DFT results

Task: estimate the HSE06 on r2SCAN geometries result for an O atom (bonded to 2 In and 2 Zn; 2.81 Å from the defect) at an O vacancy holding one H (charge -1; as H on metal; the missing O was bonded to 5 Zn; nearest metals Zn at 1.8 Å, Zn at 1.9 Å, Zn at 2.1 Å, Zn at 2.2 Å and Zn at 2.3 Å) in amorphous oxide of In and Zn in the atomic ratio 1:2 (remark: such values missed their lab check; a learned potential made the glass; it may ionize in a larger cell; metals trap two of the electrons, and in HSE06 such forms are almost never as stable as charge +1).
Answer: ¹⁷O C_Q -1.42 MHz

Q: What does RPBE//r2SCAN+rVV10 give for the reaction Br(g) → Br(surface) on initially bare InP(110), after adsorbing 8.2 Br per nm² (1.47 nm² cell) (remark: r2SCAN+rVV10 missed its lab check on metals; a rebuilt layer, which a real surface needn't reach)?
A: The mean energy of reaction for building up this coverage from zero is -2.15 eV.

Q: What does rev-vdW-DF2 give for an ordered monolayer of the phosphonic acid C11H26NO3P (R-PO(OH)2 → RPO3H* + H*, R = 11-aminoundecyl, H* on a surface anion) on adsorbate-free α-Al$_2$O$_3$(0001) (coverage 3.41 molecules nm⁻², 2 per surface cell) (remark: this kind of calculation missed its lab check; protons moved, so the layer isn't quite the equation's product; includes a rearrangement of the surface)?
A: The monolayer height, measured from the uncoated surface's highest atom to the molecules' highest atom with H omitted is 12.7 angstrom.

Q: What does r²SCAN give for Mo at the Σ9 (221)[1$\bar{1}$0] symmetric tilt grain boundary in fcc Rh (number of solute atoms per unit GB area = 1.15 nm⁻²) (remark: this method missed its lab check)?
A: The segregation energy at the most favorable segregation site, referenced to the lowest-energy bulk Rh site (negative means segregation is favorable) is -0.17 eV.

Task: estimate the r²SCAN result for a Zn atom (bonded to 4 O; 3.56 Å from the defect) at an O vacancy (charge +2; the missing O was bonded to 4 In; nearest metals In at 1.8 Å, In at 2.4 Å, In at 2.9 Å, In at 3.0 Å and Zn at 3.2 Å) in amorphous In-Zn oxide (In:Zn = 5:1) (remark: not checked against measurements; a learned potential made the glass; without the cell's charged background, about 0.2 eV higher per unit of positive charge; with the core hole its sign may differ).
Answer: initial-state zinc 1s core-electron binding energy minus its mean value in the film without defects 0.33 eV and ΔE$_B$(Zn 1s, initial state) with respect to the same site in the defect-free cell 0.26 eV

Task: estimate the r2SCAN on HSE06 geometries result for an Ag substitutional on In in cubic In$_2$O$_3$ (charge -1, spin 1/2, on the In site with 6 O at a mean 2.19 Å, about C2 symmetry, nucleus: O with 1 Ag at 2.12 Å and 3 In at 2.15 to 2.20 Å, 2.12 Å from the atom with the most spin, mean of 2 alike) (remark: in a test radical the isotropic part was over 25% off the all-electron value).
Answer: ¹⁷O A$_{iso}$ -64.0 MHz and anisotropic ¹⁷O hyperfine coupling constant b (A∥ = a + 2b) -23.3 MHz

Task: estimate the RPBE//rev-vdW-DF2 result for MoCl$_4$ on Si-terminated tetragonal MoSi$_2$(112) with 8.1 preadsorbed Cl atoms per nm² (1.24 nm² of surface per periodic cell) (remark: the same calculation in rev-vdW-DF2 missed its lab check on clean surfaces; the surface itself rearranges; it may split as it lands; the layer has a lower arrangement that the search missed; may include a further rebuilding of the surface; it binds differently on the clean surface).
Answer: adsorption energy penalty vs. the clean surface (positive = weaker binding) 1.36 eV

Task: estimate the r²SCAN result for substitutional Si_Ti at the coincidence-site interface of C54-structure TiSi$_2$(001) with TiN(111) terminated by N (most stable site, one antisite atom per 1.38 nm², matched at 7:19 surface cells, rotated by 4.2°, TiN strained by -3.1% and -3.6%, with a the shortest axis and c the longest) (remark: an idealized interface, with no sites tried inside the TiN).
Answer: closest Si-N contact of the antisite atom 1.79 angstrom, nearest-neighbour Si-Si distance of the antisite atom 2.41 angstrom, Bader atomic charge, Si antisite atom 2.12 e and V$_{Voronoi}$ of the Si antisite atom 11.2 Å3

Task: estimate the DD-r2SCAN result for the complex formed by the H interstitial and an As monovacancy in GaAs (spin-polarized, total moment 1 μB at charge state +1 and 0 μB at charge state 0) (remark: one charge is never the lowest (negative U); from an extrapolated curve; such values missed their lab check).
Answer: Franck–Condon shift d$_{FC}$ in charge state +1, from the geometry of charge state 0 0.68 eV

Q: What does DD-PBE0 on HSE06 geometries give for the complex formed by a Zr substitutional on Ga and a Fe substitutional on Ga in monoclinic Ga$_2$O$_3$ (charge +1, spin 5/2, on the Ga site with 6 O at a mean 2.00 Å and the Ga site with 6 O at a mean 2.00 Å, about C1 symmetry, nucleus: O with 2 Ga at 1.84 to 1.95 Å and 1 Fe at 1.92 Å, 1.92 Å from the atom with the most spin)?
A: The ¹⁷O A$_{iso}$ is -14.0 MHz, the anisotropic ¹⁷O hyperfine coupling constant b (A∥ = a + 2b) is -2.65 MHz, the ¹⁷O quadrupole coupling constant is 4.18 MHz and the ∫(ρ↑ − ρ↓) dV over the atom's Voronoi cell is 0.155 electrons.

Q: What does RPBE ΔSCF on r2SCAN+rVV10 geometries give for a Si atom (bonded to 4 O, and to Si of the surface) of intact adsorbed Si(OEt)4 on TiSi$_2$(001) (Strukturbericht C54, clean surface) (adsorbed at a surface density of 0.64 × 10¹⁴ per cm²) (remark: its lab check passed, but had no case like this; the thin slab distorts; the surface is metastable, as it has a lower form)?
A: The Si 2p3/2 BE (vs. E$_F$, one-point calibration to experiment) is 101.56 eV and the Si 2p3/2 binding energy shift relative to the substrate peak is 2.48 eV.

Q: What does r²SCAN give for an O vacancy with added S near the interface of amorphous HfO2 on amorphous In2O3 (0.6 Å into the amorphous In2O3 from interface 1) (remark: one site in one model; a lower state of another sort isn't counted; a lower structure may be missing; the passivant doesn't stay bonded at the defect; includes a wider rearrangement of the stack; not checked against measurements)?
A: The reaction energy of passivation against elemental orthorhombic S$_8$ (negative if exothermic), E$_F$ at gap center of a-In$_2$O$_3$ is -1.70 eV and the passivation energy, H$_2$S in and H$_2$ out, exothermic < 0, Fermi level at amorphous In$_2$O$_3$ mid-gap is -1.42 eV.

Q: What does RPBE give for a 4-atom Re cluster on bare W-terminated WC(0001) (unreacted adsorbed state) (remark: the same calculation in r2SCAN+rVV10 missed its lab check)?
A: The energy of the non-flat (heaped or upright) geometry referenced to the flat-lying geometry is 1.51 eV.

Q: What does GGA-PBEsol give for a CuInP2S6-type monolayer of CuGaP2Se6 in its polar form (taken dipole up, perpendicular applied field D/ε0, positive when pointing up, clamped-ion) (remark: not checked against measurements)?
A: The out-of-plane electronic sheet polarizability divided by ε_0 (slope of the potential step as a function of field) is 5.51 angstrom.

Q: What does HSE06 ΔSCF on r2SCAN+rVV10 geometries give for a surface O atom (bonded to H and Si, and to Ta of the adsorbate; 3.4 Å below the adsorbate-free surface's top heavy atom) beside intact adsorbed TaF5 on α-cristobalite SiO$_2$(101) surface with 2.4 OSi(CH3)3 and 2.4 OH groups per nm² (adsorbed at a surface density of 0.61 × 10¹⁴ per cm²) (remark: its lab check passed, but had no case like this; one of several forms of this termination)?
A: The O 1s BE (vs. E$_{vac}$ of the adsorbate-free surface, one-point calibration to experiment) is 539.31 eV and the O 1s binding energy shift relative to the substrate peak is 2.08 eV.

Task: estimate the r2SCAN ΔSCF on r2SCAN+rVV10 geometries result for an O atom (in C7H5CoO2; bonded to C, and to 2 Hf of the surface) of reacted CoCp(CO)2 (turned into C7H7CoNO2 (with NH2 from the slab, on Hf)) on aminated (001)-oriented monoclinic HfO$_2$ with surface densities of 3.8 nm⁻² for bridging NH$_2$ and 3.8 nm⁻² for bridging OH (adsorbed at a surface density of 0.95 × 10¹⁴ per cm²) (remark: its lab check passed, but had no case like this; the surface is metastable, as it has a lower form; other products may be lower; less sure, as electrons probably drifted into a level that the hole pulls down).
Answer: O 1s BE (vs. E$_{vac}$ of the adsorbate-free surface, one-point calibration to experiment) 536.34 eV, O 1s binding energy shift relative to the substrate peak 1.63 eV and final-state component of the O 1s CLS (referenced to the substrate line) 0.56 eV